Formula  Symmetry  Case  Method  Remark  Result
zirconium monosilicide (ZrSi)  Cmcm  Zr_i defect, lowest-energy non-dumbbell interstitial found, in an open site  r2SCAN + dilute-defect thermodynamics  not checked against measurements  effective formation energy at 300 °C in the stoichiometric crystal 9.19 eV; apparent defect formation energy at 300 °C, 0.2 at.% excess Si 10.83 eV; apparent defect formation energy at 300 °C, 0.2 at.% excess Zr 6.92 eV
Si(001)-(2×1) with all other surface sites capped by H  -  reaction SiH2Cl2(g) → SiH2Cl* + Cl* (dissociative adsorption; SiH2Cl goes to the Si atom and Cl to the Sb atom) at the two atoms of one dimer (bare Si and bare Sb), periodic surface cell, 2.36 nm²  HSE06-D3(BJ)//r2SCAN+rVV10  r2SCAN+rVV10 missed its lab check on barriers; other bonds change too; the surface rearranged as it relaxed  activation energy relative to the initial point of the path 1.14 eV; ETS − E(separated reactants) 0.63 eV; reverse barrier 0.83 eV; ΔE‡_overall, largest rise from any state to a subsequent one 1.14 eV